silver dicyanamide (AgC₂N₃) (space group #63) | r2SCAN+D3(BJ) (remark: doubtful) | hole effective mass mh* harmonically averaged over directions 1.076 m_e